Relaxed structures from a DFT study of interstitial B at the coincidence interface of Si-terminated NiSi2(111) with N-terminated TiN(111)

They can include metastable forms and reference structures, such as a clean host or a free molecule. Learned potentials proposed many of the starting structures, and made any amorphous part.

A periodic cell (BN48Ni36Si72Ti36), relaxed in r2SCAN with the first 45 atoms held:
193
Lattice="9.52 3.2978 0 -7.616 6.5957 0 -0.0159 -0.3525 24.9285" pbc="T T T"
Ti 0.306 1.656 19.233
Ti 2.287 3.661 19.218
Ti -0.454 4.377 19.205
Ti -3.348 4.911 19.335
Ti -6.318 5.461 19.349
Ti 3.211 0.944 19.36
Ti -2.504 2.222 19.355
Ti 8.033 2.756 19.421
Ti 5.094 3.204 19.421
Ti 4.212 5.913 19.357
Ti 1.45 6.527 19.365
Ti -1.447 7.036 19.392
N 1.895 2.041 20.399
N -0.888 2.814 20.391
N 1.159 4.834 20.39
N 4.813 1.485 20.456
N 6.697 3.858 20.46
N -1.688 5.34 20.525
N 0.177 7.631 20.457
N 0.099 0.089 20.561
N -3.789 3.319 20.61
N 3.753 4.257 20.557
N -4.71 5.871 20.609
N 3.059 7.093 20.62
Si -4.98 4.329 21.495
Si 1.004 1.163 21.707
Si -1.187 4.036 21.697
Si 2.369 4.491 21.696
Si 6.536 4.207 22.139
Si 0.58 7.601 22.135
Si -3.011 7.752 22.138
Ni -3.132 3.182 22.677
Ni -4.908 6.486 22.681
Ni 2.627 6.594 22.68
Ni 0.74 3.223 22.897
Ni 8.427 3.162 22.915
Ni 4.562 3.312 22.918
Ni -1.251 6.493 22.939
Si -1.142 2.089 23.432
Si 2.664 2.154 23.442
Si 0.696 5.419 23.445
Si 6.453 2.124 23.494
Si -3.08 5.336 23.52
Si 4.481 5.473 23.521
Si 2.723 8.744 23.526
Si -3.096 3.548 0.055
Si -4.934 6.828 0.059
Si 2.657 6.896 0.058
Si 0.747 3.551 0.179
Si 4.526 3.601 0.195
Si 8.413 3.561 0.193
Si -1.184 6.803 0.209
Ni 2.661 2.408 0.904
Ni -1.2 2.467 0.903
Ni 6.454 2.454 0.901
Ni 0.778 5.776 0.902
Ni -3.088 5.709 0.965
Ni 4.533 5.793 0.95
Ni 2.689 9.055 0.956
Si 0.732 1.365 1.665
Si 2.648 4.634 1.652
Si -4.976 4.653 1.735
Si -1.148 4.653 1.663
Si 6.438 4.66 1.671
Si -3.064 7.926 1.684
Si 0.758 7.958 1.669
Si -1.188 2.443 3.233
Si 2.642 2.426 3.235
Si 6.444 2.435 3.244
Si 0.742 5.737 3.227
Si -3.101 5.724 3.271
Si 4.545 5.76 3.254
Si 2.639 9.043 3.259
Ni 0.712 1.358 3.989
Ni -1.163 4.64 3.984
Ni 2.649 4.62 3.961
Ni 6.442 4.633 3.998
Ni -3.079 7.923 4.019
Ni 0.729 7.926 3.994
Ni -5.003 4.644 4.066
Si -3.069 3.531 4.766
Si 0.729 3.539 4.771
Si 4.561 3.54 4.785
Si 8.344 3.54 4.773
Si -1.174 6.809 4.787
Si 2.621 6.809 4.788
Si -5.026 6.858 4.808
Si 2.661 4.619 6.299
Si 0.706 7.878 6.331
Si 0.616 1.388 6.423
Si -1.183 4.554 6.389
Si -5.043 4.657 6.373
Si 6.51 4.661 6.407
Si -3.097 7.92 6.352
Ni 8.324 3.434 7.032
Ni -3.149 3.57 7.012
Ni 0.79 3.59 7.032
Ni 4.56 3.524 7.076
Ni -1.204 6.798 7.08
Ni 2.607 6.776 7.095
Ni -5.048 6.867 7.103
Si 4.537 5.702 7.84
Si -3.127 5.76 7.829
Si 6.434 2.4 7.88
Si 2.648 2.464 7.86
Si 0.66 5.729 7.896
Si 2.593 8.988 7.875
Ni -1.174 2.398 8.316
Si 0.746 3.544 9.343
Si -3.083 3.551 9.269
Si 8.289 3.489 9.378
Si 4.561 3.512 9.48
Si 2.502 6.665 9.466
Si -1.227 6.82 9.505
Si -5.152 6.941 9.506
Ni 6.444 2.394 10.136
Ni 2.698 2.535 10.14
Ni 4.487 5.663 10.136
Ni -3.178 5.827 10.074
Ni 0.433 1.478 10.184
Ni 0.6 5.645 10.204
Ni 2.504 8.836 10.168
B 2.513 4.591 10.387
Si -4.958 4.594 10.507
Si -1.44 2.582 10.711
Si 0.494 7.779 11.24
Si -3.03 7.994 11.19
Si -1.447 4.948 11.341
Si 6.49 4.229 11.417
Si 0.43 1.63 12.307
Si 2.279 3.965 12.279
Si -6.218 5.458 12.326
Si 4.309 6.04 12.306
N 4.765 1.547 12.977
N 1.918 2.329 13.046
N -1.759 5.33 13.042
N 0.2 7.664 13.013
N 0.256 0.022 13.131
N 6.693 3.838 13.128
N 3.781 4.477 13.122
N 3.077 7.14 13.121
N -0.752 2.562 13.245
N -4.802 5.968 13.247
N -3.832 3.181 13.267
N 1.137 4.848 13.257
Ti -3.097 6.495 14.137
Ti 6.42 2.084 14.176
Ti -2.154 3.719 14.224
Ti -0.202 5.988 14.16
Ti 3.644 2.638 14.309
Ti -1.262 0.988 14.356
Ti 5.487 4.814 14.416
Ti 1.612 8.191 14.377
Ti 1.728 0.517 14.528
Ti 0.683 3.281 14.474
Ti -4.935 4.359 14.509
Ti 2.6 5.503 14.515
N -0.567 4.36 15.546
N -1.489 7.068 15.468
N 3.329 1.026 15.571
N 0.387 1.581 15.623
N -2.469 2.114 15.584
N 7.988 2.671 15.574
N 5.164 3.184 15.572
N 2.336 3.781 15.612
N -3.35 4.88 15.563
N -6.271 5.456 15.65
N 1.326 6.575 15.596
N 4.211 5.979 15.668
Ti -1.815 5.436 16.749
Ti 4.851 1.562 16.811
Ti 2.017 2.137 16.837
Ti -0.879 2.661 16.814
Ti 6.725 3.757 16.849
Ti 1.036 4.922 16.82
Ti -4.62 5.979 16.847
Ti 0.111 7.644 16.832
Ti 0.088 -0.061 16.861
Ti -3.735 3.214 16.855
Ti 3.9 4.335 16.864
Ti 2.951 7.129 16.891
N 0.715 3.238 17.99
N -2.135 3.812 18.038
N 1.665 0.473 18.059
N -1.248 1.04 18.08
N 6.431 2.124 18.137
N 3.613 2.623 18.078
N -4.977 4.339 18.109
N 5.473 4.855 18.113
N 2.645 5.432 18.064
N -0.206 6.028 18.062
N -3.047 6.525 18.091
N 1.653 8.203 18.116

A periodic cell (BN48Ni36Si72Ti36), relaxed in r2SCAN with the first 45 atoms held:
193
Lattice="9.52 3.2978 0 -7.616 6.5957 0 -0.0159 -0.3525 24.9285" pbc="T T T"
Ti 0.306 1.656 19.233
Ti 2.287 3.661 19.218
Ti -0.454 4.377 19.205
Ti -3.348 4.911 19.335
Ti -6.318 5.461 19.349
Ti 3.211 0.944 19.36
Ti -2.504 2.222 19.355
Ti 8.033 2.756 19.421
Ti 5.094 3.204 19.421
Ti 4.212 5.913 19.357
Ti 1.45 6.527 19.365
Ti -1.447 7.036 19.392
N 1.895 2.041 20.399
N -0.888 2.814 20.391
N 1.159 4.834 20.39
N 4.813 1.485 20.456
N 6.697 3.858 20.46
N -1.688 5.34 20.525
N 0.177 7.631 20.457
N 0.099 0.089 20.561
N -3.789 3.319 20.61
N 3.753 4.257 20.557
N -4.71 5.871 20.609
N 3.059 7.093 20.62
Si -4.98 4.329 21.495
Si 1.004 1.163 21.707
Si -1.187 4.036 21.697
Si 2.369 4.491 21.696
Si 6.536 4.207 22.139
Si 0.58 7.601 22.135
Si -3.011 7.752 22.138
Ni -3.132 3.182 22.677
Ni -4.908 6.486 22.681
Ni 2.627 6.594 22.68
Ni 0.74 3.223 22.897
Ni 8.427 3.162 22.915
Ni 4.562 3.312 22.918
Ni -1.251 6.493 22.939
Si -1.142 2.089 23.432
Si 2.664 2.154 23.442
Si 0.696 5.419 23.445
Si 6.453 2.124 23.494
Si -3.08 5.336 23.52
Si 4.481 5.473 23.521
Si 2.723 8.744 23.526
Si -3.086 3.574 0.055
Si -4.925 6.858 0.057
Si 2.667 6.927 0.059
Si 0.76 3.587 0.177
Si 4.536 3.637 0.195
Si 8.425 3.593 0.191
Si -1.174 6.837 0.208
Ni 2.671 2.445 0.905
Ni -1.184 2.502 0.898
Ni 6.466 2.49 0.899
Ni 0.789 5.814 0.902
Ni -3.077 5.744 0.961
Ni 4.545 5.833 0.954
Ni 2.703 9.096 0.955
Si 2.66 4.675 1.649
Si 0.746 1.407 1.668
Si -4.964 4.697 1.74
Si -1.134 4.691 1.657
Si 6.453 4.7 1.663
Si -3.052 7.965 1.676
Si 0.774 8 1.665
Si -1.159 2.507 3.228
Si 2.661 2.489 3.236
Si 6.466 2.5 3.24
Si 0.766 5.8 3.226
Si -3.078 5.786 3.267
Si 4.567 5.827 3.257
Si 2.663 9.111 3.259
Ni 0.736 1.426 3.996
Ni -1.137 4.705 3.974
Ni 2.672 4.688 3.96
Ni 6.471 4.704 3.984
Ni -3.057 7.988 4.005
Ni 0.758 7.996 3.983
Ni -4.981 4.719 4.072
Si -3.043 3.603 4.756
Si 0.755 3.611 4.777
Si 4.588 3.611 4.765
Si 8.368 3.611 4.773
Si -5 6.937 4.822
Si -1.146 6.882 4.767
Si 2.645 6.881 4.79
Si 2.689 4.702 6.303
Si -3.079 8.022 6.339
Si 0.742 7.972 6.321
Si 0.647 1.486 6.446
Si -1.145 4.647 6.377
Si -5.017 4.754 6.379
Si 6.541 4.758 6.39
Ni 8.351 3.527 7.034
Ni 4.602 3.62 7.039
Ni -3.114 3.669 6.996
Ni 0.811 3.684 7.038
Ni -1.17 6.892 7.042
Ni 2.632 6.866 7.091
Ni -5.017 6.98 7.124
Si -3.093 5.866 7.813
Si 6.446 2.499 7.857
Si 2.684 2.603 7.918
Si 0.7 5.814 7.923
Si 4.566 5.792 7.853
Si 2.628 9.07 7.876
Ni -1.117 2.508 8.312
Si -3.015 3.691 9.241
Si 8.323 3.614 9.357
Si 0.733 3.667 9.371
Si -1.232 6.964 9.408
Si 4.598 3.654 9.472
Si 2.568 6.754 9.485
Si -5.121 7.103 9.522
Ni 6.466 2.503 10.109
Ni 4.657 5.825 10.128
Ni -3.138 5.98 10.059
Ni 0.465 1.577 10.199
Ni 2.715 2.719 10.195
Ni 0.529 5.796 10.222
Ni 2.548 8.953 10.16
Si -4.902 4.731 10.493
Si -1.425 2.667 10.722
Si 0.594 7.949 11.04
Si 4.588 1.537 11.186
Si -1.486 5.033 11.342
Si 6.501 4.308 11.412
Si 2.378 3.724 12.162
B 0.674 6.029 12.194
Si 0.411 1.603 12.322
Si -6.205 5.458 12.327
Si 4.323 6.027 12.279
N 0.357 7.39 12.803
N 4.78 1.558 12.98
N 1.191 4.906 12.995
N 0.239 -0.01 13.132
N 1.894 2.253 13.145
N 6.71 3.814 13.109
N 3.776 4.447 13.069
N -1.773 5.325 13.073
N 3.108 7.135 13.1
N -0.758 2.56 13.247
N -3.828 3.164 13.268
N -4.795 5.966 13.256
Ti -3.097 6.497 14.125
Ti 6.414 2.072 14.19
Ti -2.155 3.71 14.22
Ti 3.651 2.627 14.335
Ti -0.261 5.97 14.342
Ti -1.264 0.964 14.36
Ti 5.495 4.795 14.396
Ti 1.612 8.159 14.374
Ti 1.73 0.521 14.525
Ti 0.682 3.269 14.463
Ti -4.939 4.346 14.507
Ti 2.625 5.478 14.482
N -1.507 7.063 15.506
N 3.326 1.015 15.581
N 0.381 1.594 15.616
N -2.473 2.1 15.581
N 7.993 2.654 15.575
N 5.176 3.17 15.573
N 2.332 3.779 15.585
N -0.583 4.342 15.568
N -3.36 4.871 15.567
N -6.281 5.442 15.641
N 1.338 6.557 15.599
N 4.211 5.963 15.654
Ti 4.856 1.545 16.816
Ti 2.013 2.145 16.831
Ti -0.885 2.671 16.812
Ti 6.729 3.742 16.842
Ti 1.04 4.914 16.811
Ti -1.831 5.422 16.765
Ti 0.115 7.641 16.84
Ti 0.088 -0.067 16.853
Ti -3.747 3.197 16.855
Ti 3.89 4.331 16.854
Ti -4.634 5.971 16.854
Ti 2.936 7.109 16.869
N 0.713 3.237 17.992
N -2.146 3.804 18.041
N 1.661 0.475 18.057
N -1.246 1.039 18.074
N 6.436 2.118 18.14
N 3.615 2.619 18.076
N -4.988 4.331 18.103
N 5.471 4.845 18.11
N 2.646 5.424 18.06
N -0.204 6.022 18.061
N -3.052 6.521 18.097
N 1.657 8.202 18.113

A periodic cell (BN48Ni36Si72Ti36), relaxed in r2SCAN with the first 45 atoms held:
193
Lattice="9.52 3.2978 0 -7.616 6.5957 0 -0.0159 -0.3525 24.9285" pbc="T T T"
Ti 0.306 1.656 19.233
Ti 2.287 3.661 19.218
Ti -0.454 4.377 19.205
Ti -3.348 4.911 19.335
Ti -6.318 5.461 19.349
Ti 3.211 0.944 19.36
Ti -2.504 2.222 19.355
Ti 8.033 2.756 19.421
Ti 5.094 3.204 19.421
Ti 4.212 5.913 19.357
Ti 1.45 6.527 19.365
Ti -1.447 7.036 19.392
N 1.895 2.041 20.399
N -0.888 2.814 20.391
N 1.159 4.834 20.39
N 4.813 1.485 20.456
N 6.697 3.858 20.46
N -1.688 5.34 20.525
N 0.177 7.631 20.457
N 0.099 0.089 20.561
N -3.789 3.319 20.61
N 3.753 4.257 20.557
N -4.71 5.871 20.609
N 3.059 7.093 20.62
Si -4.98 4.329 21.495
Si 1.004 1.163 21.707
Si -1.187 4.036 21.697
Si 2.369 4.491 21.696
Si 6.536 4.207 22.139
Si 0.58 7.601 22.135
Si -3.011 7.752 22.138
Ni -3.132 3.182 22.677
Ni -4.908 6.486 22.681
Ni 2.627 6.594 22.68
Ni 0.74 3.223 22.897
Ni 8.427 3.162 22.915
Ni 4.562 3.312 22.918
Ni -1.251 6.493 22.939
Si -1.142 2.089 23.432
Si 2.664 2.154 23.442
Si 0.696 5.419 23.445
Si 6.453 2.124 23.494
Si -3.08 5.336 23.52
Si 4.481 5.473 23.521
Si 2.723 8.744 23.526
Si -3.075 3.552 0.051
Si -4.914 6.833 0.057
Si 2.676 6.902 0.057
Si 0.773 3.559 0.176
Si 4.547 3.604 0.192
Si 8.436 3.567 0.19
Si -1.161 6.809 0.207
Ni 2.686 2.413 0.905
Ni -1.171 2.477 0.891
Ni 6.48 2.461 0.898
Ni 0.802 5.783 0.902
Ni 4.557 5.797 0.942
Ni -3.063 5.713 0.96
Ni 2.714 9.064 0.952
Si 2.675 4.641 1.646
Si 0.758 1.375 1.66
Si -4.95 4.657 1.725
Si -1.12 4.659 1.659
Si 6.469 4.67 1.655
Si -3.035 7.931 1.673
Si 0.787 7.966 1.665
Si 2.686 2.439 3.234
Si 6.492 2.45 3.236
Si -1.135 2.461 3.22
Si 0.788 5.749 3.226
Si 4.592 5.766 3.242
Si -3.055 5.731 3.264
Si 2.684 9.056 3.254
Ni 0.758 1.373 3.982
Ni -4.96 4.646 4.045
Ni 2.699 4.636 3.954
Ni -1.113 4.651 3.979
Ni 6.503 4.655 3.971
Ni -3.029 7.932 4
Ni 0.78 7.942 3.985
Si 4.623 3.558 4.747
Si -3.021 3.546 4.756
Si 0.783 3.555 4.769
Si 8.394 3.555 4.77
Si -1.118 6.823 4.775
Si 2.668 6.822 4.791
Si -4.975 6.863 4.781
Si 2.733 4.633 6.294
Si -3.036 7.944 6.33
Si 0.765 7.891 6.323
Si 0.675 1.408 6.424
Si -1.105 4.569 6.39
Si -4.988 4.65 6.351
Si 6.588 4.689 6.38
Ni 8.385 3.45 7.03
Ni -3.082 3.593 7
Ni 0.862 3.607 7.029
Ni 4.661 3.558 7.011
Ni -1.138 6.81 7.053
Ni 2.659 6.786 7.099
Ni -4.998 6.859 7.056
Si 2.755 2.488 7.818
Si -3.066 5.79 7.812
Si 6.496 2.417 7.876
Si 4.594 5.717 7.857
Si 2.637 8.977 7.872
Si 0.732 5.73 7.952
Ni -1.074 2.433 8.309
Si -2.981 3.627 9.242
Si 0.878 3.54 9.343
Si 8.367 3.543 9.365
Si 4.684 3.586 9.431
Si -5.174 6.887 9.401
Si -1.154 6.865 9.449
Si 2.594 6.652 9.513
Ni 2.933 2.384 10.048
Ni 6.539 2.418 10.142
Ni 4.703 5.757 10.135
Ni -3.125 5.94 10.069
Ni 0.535 1.513 10.201
Ni 2.533 8.85 10.176
Ni 0.593 5.664 10.267
Si -4.878 4.662 10.517
Si -1.378 2.603 10.7
Si -2.908 8.063 11.247
Si 0.529 7.757 11.278
Si 6.531 4.266 11.394
Si -1.458 4.997 11.354
Si 2.684 3.423 11.934
B 1.211 4.866 11.893
Si 0.429 1.607 12.329
Si -6.222 5.447 12.325
Si 4.301 5.995 12.283
N 4.798 1.563 13.03
N 0.188 7.668 13.045
N 0.246 0 13.142
N 1.92 2.245 13.13
N 6.706 3.845 13.114
N 3.779 4.41 13.054
N -1.765 5.344 13.06
N 3.074 7.118 13.099
N -0.746 2.566 13.245
N -4.803 5.955 13.25
N -3.845 3.166 13.261
N 1.044 4.912 13.269
Ti -3.125 6.505 14.145
Ti 6.417 2.109 14.189
Ti -2.161 3.724 14.213
Ti -0.281 6.044 14.274
Ti -1.259 0.991 14.367
Ti 3.613 2.656 14.369
Ti 5.496 4.806 14.403
Ti 1.611 8.183 14.384
Ti 1.728 0.512 14.528
Ti 0.687 3.293 14.456
Ti -4.946 4.335 14.506
Ti 2.594 5.471 14.454
N -1.514 7.088 15.507
N 3.32 1.021 15.59
N 0.387 1.586 15.621
N -2.471 2.116 15.581
N 7.991 2.671 15.581
N 5.162 3.191 15.586
N 2.322 3.784 15.602
N -0.58 4.359 15.556
N -3.36 4.876 15.562
N -6.275 5.442 15.649
N 4.197 5.964 15.649
N 1.331 6.566 15.596
Ti 4.857 1.552 16.823
Ti 2.01 2.138 16.837
Ti -0.886 2.666 16.814
Ti -3.74 3.203 16.846
Ti 1.041 4.917 16.815
Ti -1.83 5.426 16.768
Ti -4.633 5.972 16.849
Ti 0.11 7.65 16.847
Ti 0.09 -0.067 16.863
Ti 6.723 3.76 16.855
Ti 3.891 4.341 16.857
Ti 2.944 7.122 16.884
N 0.712 3.238 17.991
N -2.143 3.808 18.04
N 1.665 0.473 18.061
N -1.247 1.041 18.078
N 6.432 2.126 18.143
N 3.609 2.625 18.078
N -4.983 4.332 18.104
N 5.47 4.853 18.113
N 2.644 5.43 18.063
N -0.208 6.025 18.06
N -3.053 6.523 18.097
N 1.656 8.201 18.116

A periodic cell (BN48Ni36Si72Ti36), relaxed in r2SCAN with the first 45 atoms held:
193
Lattice="9.52 3.2978 0 -7.616 6.5957 0 -0.0159 -0.3525 24.9285" pbc="T T T"
Ti 0.306 1.656 19.233
Ti 2.287 3.661 19.218
Ti -0.454 4.377 19.205
Ti -3.348 4.911 19.335
Ti -6.318 5.461 19.349
Ti 3.211 0.944 19.36
Ti -2.504 2.222 19.355
Ti 8.033 2.756 19.421
Ti 5.094 3.204 19.421
Ti 4.212 5.913 19.357
Ti 1.45 6.527 19.365
Ti -1.447 7.036 19.392
N 1.895 2.041 20.399
N -0.888 2.814 20.391
N 1.159 4.834 20.39
N 4.813 1.485 20.456
N 6.697 3.858 20.46
N -1.688 5.34 20.525
N 0.177 7.631 20.457
N 0.099 0.089 20.561
N -3.789 3.319 20.61
N 3.753 4.257 20.557
N -4.71 5.871 20.609
N 3.059 7.093 20.62
Si -4.98 4.329 21.495
Si 1.004 1.163 21.707
Si -1.187 4.036 21.697
Si 2.369 4.491 21.696
Si 6.536 4.207 22.139
Si 0.58 7.601 22.135
Si -3.011 7.752 22.138
Ni -3.132 3.182 22.677
Ni -4.908 6.486 22.681
Ni 2.627 6.594 22.68
Ni 0.74 3.223 22.897
Ni 8.427 3.162 22.915
Ni 4.562 3.312 22.918
Ni -1.251 6.493 22.939
Si -1.142 2.089 23.432
Si 2.664 2.154 23.442
Si 0.696 5.419 23.445
Si 6.453 2.124 23.494
Si -3.08 5.336 23.52
Si 4.481 5.473 23.521
Si 2.723 8.744 23.526
Si -3.086 3.574 0.053
Si -4.925 6.858 0.056
Si 2.667 6.926 0.058
Si 0.759 3.588 0.176
Si 4.535 3.636 0.194
Si 8.424 3.593 0.19
Si -1.173 6.837 0.208
Ni 2.669 2.445 0.902
Ni -1.184 2.503 0.894
Ni 6.466 2.49 0.898
Ni 0.789 5.814 0.903
Ni -3.076 5.743 0.96
Ni 4.545 5.832 0.951
Ni 2.703 9.095 0.951
Si 2.66 4.674 1.647
Si 0.745 1.406 1.664
Si -4.964 4.696 1.734
Si -1.134 4.69 1.656
Si 6.453 4.701 1.661
Si -3.054 7.965 1.67
Si 0.774 8 1.662
Si -1.16 2.509 3.224
Si 2.657 2.492 3.231
Si 6.464 2.503 3.237
Si 0.766 5.802 3.226
Si -3.078 5.787 3.264
Si 4.567 5.827 3.253
Si 2.663 9.11 3.254
Ni 0.733 1.425 3.988
Ni -1.136 4.705 3.973
Ni 2.673 4.691 3.957
Ni 6.472 4.707 3.979
Ni -3.064 7.992 3.995
Ni 0.757 7.999 3.979
Ni -4.981 4.718 4.063
Si -3.045 3.604 4.754
Si 0.757 3.608 4.769
Si 4.59 3.613 4.76
Si 8.366 3.612 4.775
Si -5.003 6.935 4.813
Si -1.151 6.885 4.752
Si 2.644 6.885 4.784
Si 2.696 4.705 6.298
Si -3.085 8.025 6.329
Si 0.738 7.975 6.315
Si 0.642 1.483 6.437
Si -1.142 4.645 6.375
Si -5.016 4.75 6.37
Si 6.546 4.76 6.387
Ni 8.349 3.526 7.039
Ni 4.612 3.623 7.034
Ni -3.112 3.672 6.996
Ni 0.822 3.681 7.029
Ni -1.183 6.898 7.017
Ni 2.633 6.87 7.085
Ni -5.026 6.97 7.111
Si -3.097 5.872 7.811
Si 6.451 2.498 7.872
Si 2.702 2.594 7.898
Si 0.689 5.823 7.878
Si 4.562 5.794 7.852
Si 2.617 9.065 7.889
Ni -1.11 2.512 8.318
Si -3.022 3.689 9.238
Si 8.324 3.607 9.369
Si 0.793 3.658 9.351
Si -1.25 6.981 9.389
Si 4.612 3.663 9.459
Si 2.559 6.758 9.484
Si -5.153 7.067 9.492
Ni 6.472 2.501 10.133
Ni 0.513 5.808 10.148
Ni 4.65 5.835 10.125
Ni -3.154 5.986 10.059
Ni 0.468 1.596 10.207
Ni 2.767 2.65 10.166
Ni 2.513 8.944 10.183
Si -4.918 4.738 10.5
Si -1.434 2.658 10.719
Si 4.615 1.519 11.209
Si 0.514 7.874 11.233
Si 6.506 4.307 11.42
Si -1.568 5.018 11.352
B 0.754 5.274 11.845
Si 2.534 3.545 12.15
Si 0.412 1.585 12.331
Si -6.218 5.443 12.337
Si 4.312 6.02 12.276
N 4.775 1.561 13.006
N 1.187 4.75 13.017
N 0.199 7.673 13.011
N 0.244 -0.012 13.149
N 6.707 3.844 13.121
N 3.793 4.424 13.074
N -1.773 5.337 13.072
N 3.075 7.116 13.099
N 1.916 2.192 13.17
N -0.75 2.554 13.25
N -3.841 3.166 13.268
N -4.8 5.949 13.264
Ti -3.101 6.498 14.144
Ti 6.431 2.075 14.163
Ti -2.153 3.717 14.225
Ti -0.246 6.019 14.263
Ti -1.266 0.98 14.375
Ti 3.643 2.622 14.394
Ti 5.49 4.798 14.402
Ti 1.611 8.171 14.381
Ti 1.735 0.509 14.53
Ti 0.683 3.249 14.472
Ti -4.944 4.339 14.51
Ti 2.619 5.471 14.466
N -0.574 4.348 15.548
N -1.498 7.067 15.487
N 3.329 1.005 15.601
N 0.383 1.58 15.628
N -2.473 2.108 15.586
N 7.99 2.661 15.577
N 5.174 3.179 15.59
N 2.328 3.776 15.591
N -3.359 4.867 15.567
N 1.333 6.553 15.585
N -6.276 5.437 15.653
N 4.197 5.96 15.653
Ti 4.861 1.547 16.828
Ti 2.014 2.137 16.839
Ti -0.886 2.668 16.814
Ti 1.038 4.909 16.805
Ti -1.821 5.418 16.755
Ti 0.112 7.636 16.828
Ti 0.092 -0.07 16.866
Ti -3.746 3.195 16.851
Ti 6.72 3.753 16.86
Ti 3.885 4.332 16.857
Ti -4.632 5.967 16.856
Ti 2.932 7.106 16.871
N 0.713 3.238 17.991
N -2.146 3.805 18.039
N 1.664 0.471 18.063
N -1.246 1.039 18.077
N 6.437 2.118 18.142
N 3.615 2.618 18.08
N -4.989 4.328 18.104
N 5.467 4.848 18.115
N 2.639 5.425 18.062
N -0.204 6.02 18.055
N -3.047 6.518 18.096
N 1.656 8.198 18.114
